crystal  symmetry  case  functional  remark  result
fluorinated wurtzite ZnO(10-10) with 11.9 F/nm²  -  ligand transfer F* + B(CH3)3 → CH3* + BF(CH3)2, which hands CH3 to a top Zn atom (originally bonded to 4 F and 1 O), simulation cell with a 1.34 nm² cross-section parallel to the surface  transition-state theory on r²SCAN+rVV10  this method missed its lab check on barriers; the surface is metastable, as it has a lower form  log10 of the first-order rate constant in s⁻¹ for reaction of the adsorbed reactant at 150 °C 5.8; log10 of the first-order rate constant in s⁻¹ for reaction of the adsorbed reactant at 250 °C 7.2; log10 of the first-order rate constant in s⁻¹ for reaction of the adsorbed reactant at 350 °C 8.1
OH-terminated amorphous Al2O3 (7.2 OH nm⁻²)  -  surface O atom (bonded to H and 2 Al; donating an H bond to O; 2.5 Å below the adsorbate-free surface's top heavy atom) beside intact adsorbed Si2Cl6, adsorbed at an areal density of 0.90/nm²  PBEsol ΔSCF on r²SCAN+rVV10 geometries  its lab check passed, but had no case like this; one small patch, and a learned potential made the glass; the surface is metastable, as it has a lower form; a bond of the surface opens  O 1s XPS peak position on a binding-energy scale zeroed at the adsorbate-free surface's vacuum level and calibrated with one measured line 537.75 eV; O 1s core-level shift with respect to the substrate line 1.70 eV
Ca1 Si2  R-3m, No. 166  Si_i center, interstitial void site, not a split interstitial, lowest-energy configuration found  RPBE + dilute-defect thermodynamics  not checked against measurements  effective formation energy at 300 °C in the stoichiometric crystal 2.10 eV; apparent activation energy of defect formation at 300 °C for a 0.2 at.% Ca excess 2.91 eV; apparent activation energy of defect formation at 300 °C for a 0.2 at.% Si excess 1.69 eV
loss of Br⁻ from CoClBr on gas-phase electron attachment to leave neutral CoCl  -  -  B2GP-PLYP-D3(BJ)//ωB97X-D3(BJ)  not checked against measurements; spin-contaminated; an electronic state is unsure  0 K thermochemical threshold energy 0.80 eV
the gas-phase ion-pair formation e⁻ + AlCl(PH3) → AlCl⁻ + PH3⁺ + e⁻  -  -  B2GP-PLYP-D3(BJ)//ωB97X-D3(BJ)  not checked against measurements  0 K thermochemical threshold energy 9.72 eV
B3 (zinc blende) Al0.75Sc0.25N containing 12.5 at.% substitutional Be (cation-site basis) and 4.17% compensating V_N (N-site basis)  -  zero external stress, random alloy modelled by one Al30Sc12Be6N46 SQS  r²SCAN+rVV10  -  cell volume normalized per cation site 22.20 Å^3
zincblende InP  -  Fe_In center, neutral defect with 5 unpaired electrons  PBEsol (partly with r²SCAN force constants) + T-matrix and Boltzmann transport  the same calculation in r2SCAN missed its lab check; leaves out scattering by the defect's spin or reorientation  k_L (300 K, defect conc. 1e17 cm⁻³) 51.1 W/m·K; lattice component of the thermal conductivity at 300 K with 1 × 10¹⁸ defects per cm³ 50.5 W/m·K; κ_lat(300 K) at a defect concentration of 1×10¹⁹ cm⁻³ 45.7 W/m·K; κ_ph (T = 300 K, N_def = 1 × 10²⁰ cm⁻³) 28.3 W/m·K; κ_L at 300 K with 1 × 10²¹ defects/cm³ 12.3 W/m·K
TS3 structure on the Ge–O cleavage pathway of GeCl(OH)2-OGeH3 (a molecular model of GeO2) reacting with HF in water  -  3 further explicit waters, etchant at 1 mol/L, associative path; at this point: Ge-O breaks  ωB97M-V/SMD//B3LYP-D4  -  Wiberg bond order (WBO) of the germanium–oxygen bond to the leaving group 0.13; IAO charge on the central Ge atom 1.64 e; partial charge on the leaving oxygen from intrinsic atomic orbital analysis -0.82 e
free-standing (100) slab of nonpolar orthorhombic (Pbcn) Hf0.5Zr0.5O2 with 6 cation layers  -  cations ordered in alternating Hf and Zr planes, 1 H2O added to each face of the 30 Å² surface cell, Miller indices for a 4.9 × 5.7 × 5.2 Å cell  r²SCAN+rVV10  not checked against measurements  mean cation q_Bader (cation layer 1 from the surface, two-face average) 2.64 e; mean cation q_Bader (cation layer 2 from the surface, two-face average) 2.68 e; mean cation q_Bader (cation layer 3 from the surface, two-face average) 2.68 e
H2O_ads on tungsten (110)  -  -  rev-vdW-DF2  -  nearest surface W distance from adsorbate O 2.29 Å; d_O–H of the adsorbed species 0.98 Å
gas-phase reaction Sn(iPr)(NMe2)3 → SnH(iPr)(NMe2)2 + MeN=CH2  -  -  PBE0-D3(BJ)  -  magnitude of the imaginary vibrational frequency at the first-order saddle point 815 cm⁻¹; breaking C-H bond length in the transition state 1.474 Å; breaking Sn-N bond length in the transition state 2.449 Å; r‡(Sn···H), forming 1.955 Å
low-density non-crystalline InGaZnO4 (mass density 4.75 g/cm³)  -  Ga atom (bonded to 4 O; 3.76 Å from the defect) at interstitial H (charge +1; as a hydroxyl; nearest metals Zn at 2.4 Å, Zn at 2.4 Å, Ga at 2.7 Å, In at 2.9 Å and Zn at 3.4 Å)  HSE06 on r²SCAN geometries  such values missed their lab check; a learned potential made the glass  ⁷¹Ga C_Q 13.6 MHz
Al3 Hf1  I4/mmm, No. 139  complex of one Hf atom on an Al site and one Al vacancy, Al3Ti-type structure  RPBE  not checked against measurements; its lowest form is Hf vacancy plus 2 × Hf on Al's site  binding energy (positive means attraction) for Hf vacancy and 2 × Hf on Al's site 1.46 eV
bare Mo(110)  -  reaction MoCl5 → MoCl4* + Cl* at a full inhibitor layer of 3-hexyne (bound by hexyne → C6H9* + ½ H2; 3.3 per nm²), less one molecule per cell,, 1.54 nm² cell  r²SCAN+rVV10  an unconfirmed saddle  atoms-in-molecules (AIM) charge of the reacting Cl atom at the transition state -0.61 e
an adlayer of SiH3 on Si-terminated tetragonal WSi2(112)  -  1.24 nm² cell  RPBE//rev-vdW-DF2  not checked against measurements  mean formation energy per adsorbate at 2.4 per nm², against SiH4(g) and H2(g) -0.50 eV; mean formation energy per adsorbate at 3.2 per nm², against SiH4(g) and H2(g) -0.48 eV; mean formation energy per adsorbate at 4.0 per nm², against SiH4(g) and H2(g) -0.41 eV; mean formation energy per adsorbate at 4.8 per nm², against SiH4(g) and H2(g) -0.35 eV; mean formation energy per adsorbate at 5.6 per nm², against SiH4(g) and H2(g) -0.18 eV; mean formation energy per adsorbate at 6.4 per nm², against SiH4(g) and H2(g) -0.05 eV
the gas-phase dissociative ionization e⁻ + InMe2(dmp) → InMe2 + dmp⁺ (rearranged) + 2 e⁻  -  dmp: 3-dimethylaminopropyl  PBE0-D3(BJ)//ωB97X-D3(BJ)  not checked against measurements  0 K thermochemical threshold energy 8.12 eV